First-principles data

amorphous InGaZnO4 (a-InGaZnO4), Ga atom (bonded to 5 O; 3.93 Å from the defect) at an O vacancy (charge +2; the missing O was bonded to 3 In and 1 Ga; nearest metals Ga at 2.2 Å, In at 2.2 Å, In at 2.3 Å, In at 2.6 Å and Ga at 3.4 Å) by HSE06 on r²SCAN geometries (remark: such values missed their lab check; a learned potential made the glass) → ⁷¹Ga quadrupolar coupling constant C_Q 8.1 MHz